DFT results

At the rev-vdW-DF2 level, Si(CH3)3(N(C(CH3)(NCH3))(CH3)) on Ir(111) shows a shortest bond from adsorbate N to surface Ir of 2.09 Å, a shortest bond from adsorbate C to surface Ir of 2.10 Å, a longest C-N bond length within the adsorbate of 1.55 Å, a C-C bond length within the adsorbate of 1.52 Å, a N-Si bond length within the adsorbate of 1.88 Å and a longest Si-C bond length within the adsorbate of 1.89 Å.